Calculations on La3AlSn (C2/m, no. 12) with r2SCAN yield an electrons per atom (filled shells, Sn 5s) of 1.4, a band centre from the Fermi level (filled shells, Sn 5s) of -6.89 eV, an electrons per atom (filled shells, Sn 5p) of 2.9 and a band centre from the Fermi level (filled shells, Sn 5p) of -1.53 eV.
With r2SCAN+U, we obtain for Co8O2(TeO6)(AsO4)2 (P21/c) an electrons per atom (filled shells, Te 5s) of 0.7, a band centre from the valence band top (filled shells, Te 5s) of -11.17 eV, an electrons per atom (filled shells, Te 5p) of 1.2, a band centre from the valence band top (filled shells, Te 5p) of -7.23 eV, an electrons per atom (filled shells, O 2p) of 5.1 and a band centre from the valence band top (filled shells, O 2p) of -4.02 eV.
Calculations on C10H12CoN6O6 (C2/c, no. 15) with r2SCAN+rVV10 yield an electrons per atom (filled shells, Co 3d) of 7.2, a band centre from the valence band top (filled shells, Co 3d) of -1.77 eV, an electrons per atom (filled shells, C 2p) of 2.2, a band centre from the valence band top (filled shells, C 2p) of -6.32 eV, an electrons per atom (filled shells, O 2p) of 4.8 and a band centre from the valence band top (filled shells, O 2p) of -4.57 eV.
Calculations on ZrCo6Ga5 (Cmmm) with r2SCAN yield an electrons per atom (filled shells, Zr 4d) of 3.3, a band centre from the Fermi level (filled shells, Zr 4d) of -3.07 eV, an electrons per atom (filled shells, Co 3d) of 8.0, a band centre from the Fermi level (filled shells, Co 3d) of -2.01 eV, an electrons per atom (filled shells, Ga 4s) of 1.1 and a band centre from the Fermi level (filled shells, Ga 4s) of -7.63 eV.
With r2SCAN+U, we obtain for KMnPO4·H2O (Pmn21, no. 31) an electrons per atom (filled shells, K 3p) of 6.0, a band centre from the valence band top (filled shells, K 3p) of -12.48 eV, an electrons per atom (filled shells, Mn 3d) of 5.2, a band centre from the valence band top (filled shells, Mn 3d) of -2.04 eV, an electrons per atom (filled shells, H 1s) of 0.4 and a band centre from the valence band top (filled shells, H 1s) of -8.44 eV.
Calculations on Bi2CmO4At (P4/mmm) with r2SCAN yield an electrons per atom (filled shells, Cm 5f) of 7.1, a band centre from the valence band top (filled shells, Cm 5f) of -1.22 eV, an electrons per atom (filled shells, O 2p) of 4.9, a band centre from the valence band top (filled shells, O 2p) of -3.27 eV, an electrons per atom (filled shells, At 6p) of 5.4 and a band centre from the valence band top (filled shells, At 6p) of -1.75 eV.
With r2SCAN, we obtain for CaLa2Ir (R-3m, no. 166) an electrons per atom (filled shells, La 5d) of 2.1, a band centre from the Fermi level (filled shells, La 5d) of -2.13 eV, an electrons per atom (filled shells, La 4f) of 0.2, a band centre from the Fermi level (filled shells, La 4f) of -2.40 eV, an electrons per atom (filled shells, Ir 5d) of 8.0 and a band centre from the Fermi level (filled shells, Ir 5d) of -2.84 eV.
With r2SCAN, we obtain for ThRuHg (Cmcm) an electrons per atom (filled shells, Hg 5d) of 9.9 and a band centre from the Fermi level (filled shells, Hg 5d) of -7.54 eV.
With r2SCAN, we obtain for RuRh4Al5 (P4/mmm, no. 123) an electrons per atom (filled shells, Ru 4d) of 7.7, a band centre from the Fermi level (filled shells, Ru 4d) of -2.27 eV, an electrons per atom (filled shells, Rh 4d) of 8.5, a band centre from the Fermi level (filled shells, Rh 4d) of -3.32 eV, an electrons per atom (filled shells, Al 3p) of 2.0 and a band centre from the Fermi level (filled shells, Al 3p) of -4.45 eV.
With r2SCAN, we obtain for La2NiIr (P21/m, no. 11) an electrons per atom (filled shells, La 5d) of 2.2, a band centre from the Fermi level (filled shells, La 5d) of -2.36 eV, an electrons per atom (filled shells, La 4f) of 0.2, a band centre from the Fermi level (filled shells, La 4f) of -1.83 eV, an electrons per atom (filled shells, Ni 3d) of 8.9 and a band centre from the Fermi level (filled shells, Ni 3d) of -1.57 eV.
Calculations on BaZnSnF6 (P3, no. 143) with r2SCAN yield an electrons per atom (filled shells, Ba 5p) of 6.0, a band centre from the valence band top (filled shells, Ba 5p) of -10.54 eV, an electrons per atom (filled shells, Zn 3d) of 10, a band centre from the valence band top (filled shells, Zn 3d) of -4.18 eV, an electrons per atom (filled shells, Sn 5s) of 1.8 and a band centre from the valence band top (filled shells, Sn 5s) of -3.07 eV.
Calculations on C6H18Cl4N2Pd (P-1, no. 2) with r2SCAN+rVV10 yield an electrons per atom (filled shells, N 2p) of 3.8, a band centre from the valence band top (filled shells, N 2p) of -8.49 eV, an electrons per atom (filled shells, H 1s) of 0.6, a band centre from the valence band top (filled shells, H 1s) of -6.25 eV, an electrons per atom (filled shells, Pd 4d) of 8.8 and a band centre from the valence band top (filled shells, Pd 4d) of -1.79 eV.